DFT results

1. In₃Ga₂Al₂P₇ [R3m, No. 160], neutral vacant Ga site (site 1 of 2), 42-atom supercell, referenced to the pure elements: MACE-MPA-0 (machine-learned potential) defect formation enthalpy ΔH_f 2.71 eV
2. Sc5Co2As [Fmmm], neutral Co vacancy, 32-atom cell, from the pure elements: PBEsol defect formation enthalpy ΔH_f 1.15 eV
3. Mg2RhAu4 [I4/mmm], neutral Rh vacancy, 28-atom cell, from the pure elements: PBEsol defect formation enthalpy ΔH_f 1.44 eV
4. Nb₆VPt [I4/mmm, No. 139], neutral vacant Pt site, 32-atom supercell, referenced to the pure elements: MACE-MPA-0 (machine-learned potential) defect formation enthalpy ΔH_f 3.88 eV
5. Zr₂Cu₂GeSiAs₂ [P-4m2, No. 115], neutral As-on-Cu antisite defect (site 2 of 2), 32-atom supercell, referenced to the pure elements: r2SCAN defect formation enthalpy ΔH_f 2.86 eV
6. Ba₂GeTe₅ [Cm, No. 8], neutral vacant Te site (site 2 of 4), 32-atom supercell, referenced to the pure elements: HSE06 (remark: doubtful: it includes the strain energy of another functional's geometry) defect formation enthalpy ΔH_f 0.13 eV
7. LaZnGa₃ [I4mm, No. 107], neutral La-on-Zn antisite defect, 25-atom supercell, referenced to the pure elements: PET-MAD-S 1.6 (machine-learned potential) defect formation enthalpy ΔH_f 2.44 eV
8. Nb₄VSi₃ [C2/c, No. 15], neutral vacant vanadium site, 32-atom supercell, referenced to the pure elements: PBEsol defect formation enthalpy ΔH_f 3.09 eV
9. Hf₂TiSSe₅ [P3m1, No. 156], neutral vacant Hf site (next to 3 S and 3 Se), 36-atom supercell, referenced to the pure elements: vdW-DF-cx (remark: doubtful: it includes the strain energy of another functional's geometry) defect formation enthalpy ΔH_f 6.70 eV
10. Ta₃MoVSe₁₀ [R3m, No. 160], neutral Mo-on-Se antisite defect (site 9 of 10), 45-atom supercell, referenced to the pure elements: r2SCAN (remark: doubtful: it includes the strain energy of another functional's geometry) defect formation enthalpy ΔH_f 3.87 eV
11. Pb₆SeTe₅ [Pmmm, No. 47], neutral vacant Pb site (site 1 of 4), 24-atom supercell, referenced to the pure elements: r2SCAN defect formation enthalpy ΔH_f 2.32 eV
12. HfPt₆Ga [P4/mmm, No. 123], neutral Ga-on-Pt antisite defect (next to 4 Hf and 8 Pt), 32-atom supercell, referenced to the pure elements: rev-vdW-DF2 (remark: doubtful: it includes the strain energy of another functional's geometry) defect formation enthalpy ΔH_f 0.34 eV
13. BaLa₂Se₃ [P-3m1, No. 164], neutral La-on-Ba antisite defect, 24-atom supercell, referenced to the pure elements: PBEsol defect formation enthalpy ΔH_f 0.31 eV
14. CaRu₂C₂ [I4/mmm, No. 139], neutral vacant Ca site, 25-atom supercell, referenced to the pure elements: PET-OMAD-S (machine-learned potential) defect formation enthalpy ΔH_f 2.84 eV
15. MgLa2Zn3Al4 [P-4m2], neutral Mg-on-Al antisite (site 2 of 3), 30-atom cell, from the pure elements: r2SCAN defect formation enthalpy ΔH_f 0.45 eV
16. LiPtIn2 [Fm-3m], neutral In vacancy, 32-atom cell, from the pure elements: LDA (remark: doubtful: it includes the strain energy of another functional's geometry) defect formation enthalpy ΔH_f 0.65 eV
17. Mg₂Pd₃Sb [P-3m1, No. 164], neutral Mg-on-Sb antisite defect, 36-atom supercell, referenced to the pure elements: MS-PBEl (remark: doubtful: it includes the strain energy of another functional's geometry) defect formation enthalpy ΔH_f -0.28 eV
18. CsK₂CdF₅ [Immm, No. 71], neutral K-on-Cs antisite defect, 36-atom supercell, referenced to the pure elements: SevenNet-0 (machine-learned potential) defect formation enthalpy ΔH_f 0.13 eV
19. Mg6CrS8 [Fm-3m], neutral S vacancy (6-fold site), 30-atom cell, from the pure elements: HSE06 (remark: doubtful: it includes the strain energy of another functional's geometry) defect formation enthalpy ΔH_f 0.07 eV
20. GeSi₅ [P-6m2, No. 187], neutral vacant Si site (site 4 of 5), 48-atom cell, Ge-rich growth conditions: HSE06 (remark: doubtful: it includes the strain energy of another functional's geometry) defect formation enthalpy ΔH_f 3.12 eV
21. Ba3SSe2 [P-3m1], neutral S-on-Se antisite, 24-atom cell, from the pure elements: SevenNet-l3i5 (machine-learned potential) defect formation enthalpy ΔH_f -0.04 eV
22. ScHf₂Ga₉ [P4/mmm, No. 123], neutral Sc interstitial, 48-atom supercell, referenced to the pure elements: r2SCAN+D3(BJ)-ATM defect formation enthalpy ΔH_f 1.06 eV
23. marcasite iron disulfide [Pnnm, No. 58], neutral Fe interstitial, 24-atom cell, Fe-rich growth conditions: PET-OMat-S (machine-learned potential) defect formation enthalpy ΔH_f 2.07 eV
24. TiNbMo₂Al₁₂ [I4/mmm, No. 139], neutral Mo-on-Al antisite defect (next to 8 Al, 2 Nb and 2 Ti), 32-atom supercell, referenced to the pure elements: OFR2 (remark: doubtful: it includes the strain energy of another functional's geometry) defect formation enthalpy ΔH_f 1.54 eV